Calculated properties

Within PET-MAD-S 1.6 (machine-learned potential), Ag3Tl3TeSe5 (Cm) is found to have a V/N of 24.2 Å^3/atom.

Hg3 S4 Se2 Zn3 (Cm) was studied in PET-MAD-S 1.6 (machine-learned potential), where its V/N equals 23.8 Å^3/atom.

C1 Ga1 O1 Sc1 (R-3m) was studied in LDA, where its V/N equals 11.5 Å^3/atom.

Within r²SCAN, Ag1 Al1 Cu2 S4 (I-42m) is found to have a V/N of 19.2 Å^3/atom.